With harmonic transition-state theory on rev-vdW-DF2, we obtain for SiCl₂I* → SiClI* + Cl* on the Si-terminated tetragonal MoSi₂(112) surface (remark: this method missed its lab check on barriers; the saddle has no imaginary mode on a rigid slab) a lg(k_fwd/s⁻¹) at 200 °C of 11.4, a lg(k_fwd/s⁻¹) at 300 °C of 11.6, a lg(k_fwd/s⁻¹) at 400 °C of 11.7 and a log₁₀(k_−1/s⁻¹), reverse step, per site with θ = 1 for each reacting adsorbate, T = 300 °C of 8.1.

Calculations on the surface step CH₃CH₂OH* + O* → CH₃CH₂O* + OH* on the (0001) face of ruthenium with harmonic transition-state theory on r2SCAN+rVV10//rev-vdW-DF2 (remark: the same calculation in rev-vdW-DF2 missed its lab check on barriers) yield a log10 k_fwd (s⁻¹ per site, unit coverages) at 200 °C of 8.3, a log10 k_fwd (s⁻¹ per site, unit coverages) at 300 °C of 8.9, a log10 k_fwd (s⁻¹ per site, unit coverages) at 400 °C of 9.4 and a log₁₀(k_−1/s⁻¹), reverse step, per site with θ = 1 for each reacting adsorbate, T = 300 °C of 8.7.

Calculations on the decomposition of surface-bound CH₃CH₂CH to surface-bound CH₃CH₂C and hydrogen adatom on Mo(321) with harmonic transition-state theory on rev-vdW-DF2 (remark: this method missed its lab check on barriers) yield a lg(k_fwd/s⁻¹) at 200 °C of 10.9, a lg(k_fwd/s⁻¹) at 300 °C of 11.2, a lg(k_fwd/s⁻¹) at 400 °C of 11.5 and a log₁₀(k_−1/s⁻¹), reverse step, per site with θ = 1 for each reacting adsorbate, T = 300 °C of 3.6.

Calculations on the Cl-elimination step SiCl₂N(C(CH₃)(NCH₃))(CH₃)(ad) → SiClN(C(CH₃)(NCH₃))(CH₃)(ad) + Cl(ad) on the Co/Si termination of CoSi(100) with harmonic transition-state theory on r2SCAN+rVV10//rev-vdW-DF2 (remark: the same calculation in rev-vdW-DF2 missed its lab check on barriers; the slab's lower magnetic state isn't used) yield a lg(k_fwd/s⁻¹) at 200 °C of 5.2, a lg(k_fwd/s⁻¹) at 300 °C of 6.6, a lg(k_fwd/s⁻¹) at 400 °C of 7.6 and a log₁₀(k_−1/s⁻¹), reverse step, per site with θ = 1 for each reacting adsorbate, T = 300 °C of 9.2.